First-principles data

| crystal | case | method | remark | result |
|---|---|---|---|---|
| gaseous TaCl5(NCMe) | name: (acetonitrile)pentachlorotantalum | ωB97X-D3(BJ) | - | shortest Ta-Cl distance (center to ligand) 2.261 Å; longest Ta-Cl distance (center to ligand) 2.326 Å; Ta-N distance 2.292 Å; smallest Cl-Ta-Cl angle 89 degrees; largest Cl-Ta-Cl angle 165 degrees; smallest Cl-Ta-N angle 82 degrees |
| gaseous Sn(OtBu)4 | name: tetrakis(tert-butoxo)tin | PBE0-D3(BJ)//ωB97X-D3(BJ) | not checked against measurements | vertical ionization energy 8.84 eV; adiabatic ionization energy (the cation is rearranged) 8.08 eV; adiabatic electron affinity 0.97 eV; anion vertical detachment energy 2.40 eV |
| vacant O site near the boundary between non-crystalline ZrO2 and non-crystalline Al2O3 | with the Fermi level at the a-ZrO2 VBM and O2 molecules as reference state, 0.9 Å into a-Al2O3 from interface 1, bonds to 2 aluminum and 1 zirconium | HISS | one site in one model; includes a wider rearrangement of the stack; not converged with the cell's size; not checked against measurements | formation energy (charge +1) 2.33 eV; formation energy (charge 0) 6.64 eV |
| gas-phase reaction Si(OCH3)3(CH2CH2CH3) + HOSiH2OSiH2OH → Si(OCH3)2(CH2CH2CH3)(OSiH2OSiH2OH) + CH3OH | second reactant: a molecular model of a pair of neighbouring silanols; surface modeled: silica | ωB97X-D3(BJ) | - | reaction entropy at 298 K and 1 bar -41.5 J/(mol K); zero-point contribution to the reaction enthalpy 3.5 kJ/mol |
| reaction Rh(C2H4)2(Cp)* → Rh(cyclo[CCHCHCHCH])(C2H4)2* + H* on Al/Rh-terminated RhAl(110) | - | harmonic transition-state theory on RPBE//rev-vdW-DF2 | - | log10 of the backward rate constant in s⁻¹ (300 °C, per site at unit coverages) 6.1; log10 of the reaction probability per collision from the gas (300 °C) -13.3 |
| cubic GaAs | Ag_Ga, defect charge -2, concentration 1e20 cm⁻³, carrier-phonon scattering not included | r²SCAN + T-matrix and Boltzmann transport | this method missed its lab check on dopants that give free carriers | lattice thermal conductivity at 300 K (with only the defect's mass change) 37.6 W/(m K) |
| the reaction Hf(N(CH3)2)2(NH2)* → Hf(N(CH3)2)2(NH)* + H* on Hf/N-terminated HfN(100) | - | rev-vdW-DF2 | this method missed its lab check; the program warned about an electronic state; the barrier may be too low, as DFT didn't follow the whole path | activation barrier from the adsorbed reactant 0.77 eV |
| amorphous indium gallium zinc oxide with an atomic ratio of In:Ga:Zn = 10:1:1 | O atom (bonded to 3 In; 3.89 Å from the defect) at an O vacancy (charge 0; the missing O was bonded to 3 In; nearest metals In at 1.8 Å, In at 2.3 Å, In at 2.3 Å, In at 3.1 Å and In at 3.6 Å) | LAK on r²SCAN geometries | such values missed their lab check; a learned potential made the glass; it may ionize in a larger cell | quadrupole coupling C_Q of ¹⁷O 5.01 MHz |